compound	space group	case	theory	result	expt.
Ta$_{2}$Si (ditantalum silicide)	Ibam, no. 72	$\mathrm{As_{Si}}$, (100)-oriented, in-plane biaxial strain of -1%, 1 of 8 sites doped	DFT-LDA	lattice constant a 6.032 Å; lattice constant b 6.164 Å; lattice constant c 4.959 Å; mean distance from the doped site to its 10 nearest neighbours 2.602 Å; change in volume per atom 0.189 %	-
GaAl2P3	Cm	Zn substituting for Ga (site 2 of 2), 12.5% Zn	DFT (PBE)	lattice constant a 20.22 Å; lattice constant b 3.877 Å; lattice constant c 6.387 Å; mean distance from the doped site to its 4 nearest neighbours 2.381 Å; change in volume per atom -0.130 %	-
GaNi$_{2}$Sb	Pmn2$_{1}$, no. 31	-	DFT (PBEsol)	lattice constant a 3.635 Å; lattice constant b 5.532 Å; lattice constant c 5.870 Å; density 8.690 g/cm³; mean distance to the nearest neighbour 2.421 Å; shortest distance between two atoms 2.385 Å	-
Zn$_{2}$MgS$_{3}$	P3m1, no. 156	$\mathrm{Ga_{Zn}}$ (site 1 of 2), in-plane biaxial strain of +1%, (0001) orientation (pseudocubic {111}), 1-in-8 substitution	DFT-LDA	lattice constant a 3.838 Å; lattice constant c 9.374 Å; change in volume per atom 0.736 %	-
PtHgIn	P42/mmc	Au substituting for Pt, 12.5% Au	DFT (PBEsol)	lattice constant a 4.499 Å; lattice constant c 6.485 Å; mean distance from the doped site to its 8 nearest neighbours 2.831 Å; change in volume per atom 0.822 %	-
S4 V1 W1	P-6m2, #187	As-for-S substitution (As_S) (next to 3 W), 1 in 16	PBE+D3(BJ)	lattice constant a 3.159 Å; lattice constant c 11.70 Å; mean distance from the doped site to its 3 nearest neighbours 2.550 Å; change in volume per atom -0.381 %	-
Cs$_{2}$SiSe$_{4}$	P-1, no. 2	$\mathrm{Al_{Si}}$, 1 in every 4 substituted	DFT (PBEsol)	lattice constant a 7.348 Å; lattice constant b 8.470 Å; lattice constant c 9.646 Å; mean distance from the doped site to its 4 nearest neighbours 2.392 Å; change in volume per atom -0.901 %	-
Sn$_{2}$Ge$_{3}$Si$_{3}$	P3m1, no. 156	$\mathrm{In_{Sn}}$ (next to 1 Ge and 3 Si), 25% In doping	r2SCAN meta-GGA	lattice constant a 4.068 Å; lattice constant c 13.70 Å; mean distance from the doped site to its 4 nearest neighbours 2.605 Å; change in volume per atom -0.384 %	-
MgAl2SiO6	P-3m1	Au substituting for Mg, 1 in 4	PBE+D3(BJ)	lattice constant a 2.925 Å; lattice constant c 13.98 Å; mean distance from the doped site to its 6 nearest neighbours 2.216 Å; change in volume per atom 1.949 %	-
In<sub>3</sub>GaAlP<sub>5</sub>	R3m, no. 160	Hg substitutional on Ga (Hg<sub>Ga</sub>), 1 out of 4	DFT (PBEsol)	lattice constant a 4.040 Å; lattice constant c 49.81 Å; mean distance from the doped site to its 4 nearest neighbours 2.541 Å; change in volume per atom 0.736 %	-
Ti$_{2}$Hf$_{3}$N$_{5}$	R-3m, no. 166	-	DFT (PBE)	lattice constant a 3.148 Å; lattice constant c 38.09 Å	-
WC-type vanadium(III) nitride	P-6m2, no. 187	-	DFT (PBEsol)	lattice constant a 2.713 Å; lattice constant c 2.623 Å; density 6.452 g/cm³; mean distance to the nearest neighbour 2.043 Å; shortest distance between two atoms 2.043 Å	VN (B1 rock-salt, Fm-3m): density 6.102 g/cm³ (calculated from X-ray lattice constant)